Simulation summary

Task: estimate the HLE16 result for β-Mg2P2O7 (space group C2/m).
Answer: computed band gap 6.77 eV

Task: estimate the r2SCAN result for Ir₄NiCuGa₂ (space group No. 123).
Answer: electronic DOS in a window of about ±0.4 eV centered on the Fermi energy 0.638 states/eV per atom, spin polarisation in the vicinity of the Fermi level -19.71 % and largest on-site spin moment 1.145 μ_B

Q: What does SG4 give for neutral B in an interstitial position in CaY₆Se₈ (space group No. 225) (60-atom cell, from the pure elements) (remark: doubtful: it includes the strain energy of another functional's geometry)?
A: The E_form is 2.16 eV.

Q: What does vdW-DF-cx give for the (010) Rh₅Sn surface (space group No. 12) (7.8 Å film)?
A: The electronic DOS in a window of about ±0.2 eV centered on the Fermi energy is 1.655 states/eV per atom.

Task: estimate the r2SCAN+D3(BJ) result for a two-dimensional structure of In₃GaSe₄ (space group No. 6) (1 layer).
Answer: ΔHf -0.60 eV per atom

Task: estimate the HSE06 result for a Ti dopant on a Ta site in Ta₄CuGa (space group No. 124) (1 in 16).
Answer: substitutional energy -0.07 eV

Task: estimate the PET-OMAD-S (machine-learned potential) result for the (001) surface of YZn3 (space group Pnma) (9.9 Å film).
Answer: γ_surf 1.13 J/m2

Q: What does HSE06 give for the (110) surface of Ca3AgIn2 (space group P4/mmm) (7.8 Å film) (remark: doubtful: it includes the strain energy of another functional's geometry)?
A: The γ_surf is 0.64 J/m2.

Q: What does HSE06 give for neutral O in an interstitial position in TaMo₃Se₇Te (space group No. 156) (36-atom cell) (remark: doubtful: the cells may differ in a second way, such as a distortion that only some of them made, so their differences needn't come from the stated change)?
A: The electronic DOS in a window of about ±0.4 eV centered on the Fermi energy is 0.205 states/eV per atom.

Task: estimate the MS-PBEl result for Mo₁₂RhPb₃ (space group No. 202).
Answer: electronic DOS in a window of about ±0.4 eV centered on the Fermi energy 0.733 states/eV per atom

Q: What does rVV10 give for a two-dimensional structure of AlCl₃ (space group No. 148) (2 layers)?
A: The CBM depth below vacuum is 2.78 eV.

Q: What does PBEsol give for ZnSnGeO5 (space group C2/c)?
A: The electron band mass is 0.26 m₀.

Task: estimate the LDA result for a neutral Cd interstitial in Cd₅SeTe₄ (space group No. 119) (30-atom cell).
Answer: computed HOMO-LUMO energy gap ΔEHL 0.000 eV

Q: What does BEEF-vdW give for a neutral O vacancy in Cu7BiO12 (space group Im-3) (40-atom cell, from the pure elements) (remark: doubtful: it includes the strain energy of another functional's geometry)?
A: The E_form is 0.63 eV.

Q: What does r2SCAN give for the (110) Mg₅Hf₃ surface (space group No. 123) (6.6 Å film)?
A: The electronic DOS in a window of about ±0.2 eV centered on the Fermi energy is 0.901 states/eV per atom.

Task: estimate the HISS result for the (101) Zr₃RuFe₂ surface (space group No. 123) (6.0 Å film).
Answer: computed band gap 0.00 eV